Simulation summary

r²SCAN predicts that amorphous AlSiON (22.6 at.% Al, 17.1 at.% Si, 44.6 at.% O and 15.7 at.% N) (remark: a learned potential made the glass) has an energy of formation of -2.470 eV/atom.
a learned potential gives amorphous LaSiON (21.9 at.% La, 18 at.% Si, 42.7 at.% O and 17.4 at.% N) a ρ of 5.004 g cm⁻³, a total atomic number density of 67.290 atoms/nm³ and a coordination number averaged over all cations of 5.722.
r2SCAN+rVV10 gives amorphous Si₂₃.₆Al₅.₅Ti₅.₁O₆₅.₈ (remark: a learned potential made the glass; this method failed its lab check; its conductivities tend to be low) a thermal conductivity at 100 K from Allen-Feldman theory of 0.429 W m⁻¹ K⁻¹, a thermal conductivity at 150 K from Allen-Feldman theory of 0.593 W m⁻¹ K⁻¹, a thermal conductivity at 200 K from Allen-Feldman theory of 0.708 W m⁻¹ K⁻¹, a thermal conductivity at 250 K from Allen-Feldman theory of 0.791 W m⁻¹ K⁻¹, a thermal conductivity at 400 K from Allen-Feldman theory of 0.942 W m⁻¹ K⁻¹ and a thermal conductivity at 500 K from Allen-Feldman theory of 0.998 W m⁻¹ K⁻¹.
r2SCAN+rVV10 predicts that amorphous Sb37Ge6Te57 (remark: a learned potential made the glass) has a harmonic heat capacity at 500 K of 0.202 J g⁻¹ K⁻¹ and a harmonic heat capacity at 600 K of 0.203 J g⁻¹ K⁻¹.
r2SCAN+D3 gives amorphous S-Ge-Si-Se (34 at.% Ge, 14 at.% Si and 11.4 at.% Se, balance S) (remark: a learned potential made the glass) an energy of formation of -0.293 eV/atom.
r²SCAN gives amorphous Si51Ta28Sc21 oxide (remark: a learned potential made the glass) an energy of formation of -3.049 eV/atom.
r2SCAN+rVV10 gives amorphous Al56Hf39Ti5 oxide (remark: a learned potential made the glass) a harmonic heat capacity at 100 K of 0.142 J g⁻¹ K⁻¹, a harmonic heat capacity at 150 K of 0.230 J g⁻¹ K⁻¹, a harmonic heat capacity at 200 K of 0.306 J g⁻¹ K⁻¹, a harmonic heat capacity at 250 K of 0.366 J g⁻¹ K⁻¹, a harmonic heat capacity at 300 K of 0.412 J g⁻¹ K⁻¹ and a harmonic heat capacity at 400 K of 0.473 J g⁻¹ K⁻¹.
r2SCAN+rVV10 gives amorphous tantalum silicon germanium oxide (Ta0.74Si0.18Ge0.08O2.37) (remark: a learned potential made the glass; this method failed its lab check; its conductivities tend to be low) a thermal conductivity at 100 K from Allen-Feldman theory of 0.335 W m⁻¹ K⁻¹, a thermal conductivity at 150 K from Allen-Feldman theory of 0.442 W m⁻¹ K⁻¹, a thermal conductivity at 200 K from Allen-Feldman theory of 0.517 W m⁻¹ K⁻¹, a thermal conductivity at 250 K from Allen-Feldman theory of 0.573 W m⁻¹ K⁻¹, a thermal conductivity at 400 K from Allen-Feldman theory of 0.675 W m⁻¹ K⁻¹ and a thermal conductivity at 500 K from Allen-Feldman theory of 0.711 W m⁻¹ K⁻¹.